Calculated properties

According to r2SCAN, CaAg4O3 (space group P1) has a crystal density of 6.78 g/cm^3, a decomposition energy (negative if stable) of 53 meV per atom, an atomization energy per atom of 3.64 eV per atom and a density of states at the Fermi level of 0.09 per eV per atom.
At the r2SCAN level, the barium zinc nitride Ba3Zn3N4 (space group Pnna) shows a crystal density of 5.72 g/cm^3, a decomposition energy (negative if stable) of 191 meV per atom and an atomization energy per atom of 3.32 eV per atom.